Computed values

| Compound | Symmetry | Case | Functional | Remark | Result |
|---|---|---|---|---|---|
| krutaite (CuSe₂) | - | Va_Cu migration, path: the easiest | r2SCAN on a learned potential's paths | - | migration energy 1.12 eV |
| monoclinic ZrSi₂O₆ | C2/c | neutral vacant O site (VO), Wyckoff site 8f, x = 0.14, y = 0.5, z = 0.96, O-rich chemical potential | r2SCAN | - | formation enthalpy 5.77 eV |
| NbBS | P-3m1 | - | r2SCAN+rVV10 | - | exfoliation energy per unit area 24.5 meV Å⁻²; exfoliation energy 36 meV per atom; exfoliation energy E_exf referenced to a more stable stacking sequence 25.1 meV Å⁻²; density of states D(EF) of the free-standing layer 0.20 per eV per atom; work function W of the 2D sheet 5.81 eV |
| Ag3NSeO3 | R3c | Cl on O's site | r2SCAN with HSE06 band edges | further charges may be stable | number of unpaired electrons in the 0 charge state 1; number of unpaired electrons in the -1 charge state 0.00 |
| orthorhombic NaAgZnF₄ | Imma | O substitutional on F (OF), lattice site 8h, frac. coords 0 0.05 0.24, in the growth limit where the defect forms most readily | r2SCAN with HSE06 band edges | further charges may be stable | E_f(q = 0, EF = E_VBM) 2.23 eV; E_f(q = -1, EF = E_VBM) 4.14 eV |
| monoclinic Sn₃TeSeS | P2₁/m | - | r2SCAN+rVV10 | - | exfoliation energy per unit area 31.0 meV Å⁻²; exfoliation energy 107 meV per atom; single-layer ionization energy (IE) 4.64 eV; monolayer EA 3.39 eV |
| Fe3SnGe | R-3m | (01-12) surface, ending in FeGe over 2 Fe | r2SCAN | - | electron work function 4.56 eV |
| V3GeC | Cmcm | dilute Mo solute | r2SCAN | it replaces V; with a chemical potential of -0.37 eV for the replaced atom | heat of solution ΔH_sol from the pure element 0.32 eV |
| y-Y₂Si₂O₇ (121̄) | - | top layer 2 O, then 2 O and O, from the bulk band edges | r2SCAN | - | valence band maximum below the vacuum level 8.06 eV |
| monoclinic HfO₂ | P2₁/c | complex of a Lu substitutional on Hf and a S substitutional on O (LuHf–SO) | r2SCAN | Lu_Hf–S_O(+7) may not be converged; a level of Lu_Hf–S_O may be missing | metastable (7+/6+) thermodynamic transition level above the valence band edge 0.49 eV |
| BaFeN2 | Cmce | (110) surface, ending in BaN over N, from the bulk band edges | HSE06 | - | electron affinity χ 2.28 eV |
| tetragonal HfSiO₄ | I4₁/amd | complex of a P substitutional on Si and a vacant Hf site (PSi–VHf) | HSE06 | P_Si–v_Hf(-5) may not be converged; P_Si–v_Hf can rearrange into a lower defect; some electrons of P_Si(-5) may be the host's own; P_Si(-5) may not be converged; v_Hf(-4) may not be converged | binding energy Eb (EF at the CBM, energy cost of separating the pair) -2.13 eV |
| Cu2MgSiSe3S | Cm | Co on Mg's site | r2SCAN with HSE06 band edges | - | ZPL (h⁺ capture at q = -1) 1.52 eV; E_rel (h⁺ capture at q = -1) 0.18 eV; average phonon energy ⟨ħω⟩ for hole trapping at a defect of charge -1 31 meV; lower-bound estimate of the Huang–Rhys parameter S for hole trapping in charge state -1 5.8; classical barrier ΔEb for non-radiative hole capture in the -1 charge state 2.50 eV; peak emission energy Eem for hole capture at charge -1 (if radiative) 1.34 eV |
| rhombohedral YOF | - | Au interstitial migration, +1 charge state | r2SCAN | - | Em in the (0 0 1) plane 1.69 eV; three-dimensional diffusion barrier (upper limit) 2.57 eV |
| diamond cubic Si | Fd-3m | Pt on Si's site next to Sb on Si's site | HSE06 | - | (+/0) thermodynamic transition level above the valence band edge 0.53 eV; (+/0) thermodynamic transition level below the conduction band edge 0.61 eV; (0/-) thermodynamic transition level above the valence band edge 0.96 eV; (0/-) thermodynamic transition level below the conduction band edge 0.19 eV |
| tetragonal TiTaO₄ (310) | I4₁md | top layer 2 O, then TiTa, from the bulk band edges | r2SCAN+U | - | electron affinity χ 4.10 eV |